Simulation summary

With DFT (PBEsol), we obtain for Ir at the Co position (Ir_Co) (next to 4 Sc and 4 Zr) in Sc2ZrCo3 (P-3m1) (1 in 18) (remark: doubtful) a density of states within about 0.4 eV of the Fermi level of 0.596 states/eV per atom, a net spin moment of the cell of 7.132 μB and a largest spin moment on one atom of 0.658 μB. With hybrid DFT (HSE06), we obtain for Sn at the In position (Sn_In) in Sc3AuIn2 (P4/mmm) (1 in 8) a density of states within about 0.4 eV of the Fermi level of 0.584 states/eV per atom. With DFT (PBEsol), we obtain for neutral antisite Pt on the Al sublattice (Pt_Al) in Ba2CaPt7Al2 (R-3m) (48-atom cell) (remark: doubtful: it relaxed to a cell whose proportions differ from the given one's by over 8%) a density of states within about 0.4 eV of the Fermi level of 0.421 states/eV per atom. With r2SCAN+SOC, we obtain for La substituting for Ca in Ca2Rh4InGa3 (C222) (1 in 6) a density of states within about 0.4 eV of the Fermi level of 0.406 states/eV per atom. With DFT (r2SCAN), we obtain for Mn at the Ni position (Mn_Ni) in MgNi2P2 (I4/mmm) (1 in 10) a density of states within about 0.4 eV of the Fermi level of 0.431 states/eV per atom. With DFT (LDA), we obtain for Se at the S position (Se_S) (4-fold site) in Pd3S8 (R-3) (1 in 24) a density of states within about 0.4 eV of the Fermi level of 0.493 states/eV per atom. Calculations on W2MoGe3Si3 (Fmm2) with hybrid DFT (HSE06) yield a density of states within about 0.4 eV of the Fermi level of 0.096 states/eV per atom. With hybrid DFT (HSE06), we obtain for neutral interstitial B (B_i) in Pt3CuAl6 (P3m1) (40-atom cell) a density of states within about 0.4 eV of the Fermi level of 0.151 states/eV per atom.